Calculated properties

amorphous InGaZnO4 with a low mass density of 5.53 g cm⁻³, O atom (neighbours Ga at 1.80 Å (which has 3 O), Zn at 2.20 Å (5 O), In at 2.22 Å (5 O), In at 2.40 Å (6 O); 2.51 Å from the defect) at an O vacancy (charge +2; the missing O was bonded to 2 In, 1 Ga and 1 Zn; nearest metals Ga at 2.2 Å, In at 2.3 Å, In at 2.6 Å, Zn at 3.7 Å and Zn at 3.7 Å)
functional: r2SCAN with a full core hole
remark: such values missed their lab check; a learned potential made the glass; includes a lasting rearrangement of the glass
ΔE_onset (O K-edge XAS, relative to the same atom without the defect): -0.82 eV
shift of the intensity-weighted mean energy of the O K-edge absorption vs. the same atom with the defect absent: -0.18 eV

Sr2TiO4 in the Ruddlesden-Popper structure, (001) film at 0% biaxial strain, space group I4/mmm, the ideal Ruddlesden-Popper cell's axes a ≤ b, single domain at 0 K and fixed strain
functional: DFT-LDA
remark: the same calculation in r2SCAN+rVV10 missed its lab check
out-of-plane εr between E = −1 and +1 MV/cm: 18.5
induced out-of-plane polarisation at a field of 1 MV/cm: 1.55 μC cm⁻²
out-of-plane energy storage density at 1 MV/cm: 0.77 J/cm³